First-principles data

When Na_Ga in ordered Ga0.5Al0.5Sb in P-4m2 (chemically ordered alloy, elemental reservoirs (Δμi = 0 for all species)) is calculated with rev-vdW-DF2 with HSE06 band edges (remark: not checked against measurements), the formation energy with the Fermi level at midgap is 1.61 eV and the energetically most favorable charge state, Fermi level halfway between VBM and CBM is -2 e.
When P_Te in BiSbTe3 in P2/m (ordered alloy, 2n site, 1 Sb + 2 Bi nearest neighbours at a mean 3.04 Å, elemental reservoirs) is calculated with DFT-HSE06 (remark: an unsure finite-size correction; not checked against measurements), the formation energy with the Fermi level at midgap is 0.89 eV, the energetically most favorable charge state, Fermi level halfway between VBM and CBM is -1 e and the energy of formation for net charge -1 with the electron chemical potential at the VBM is 1.21 eV.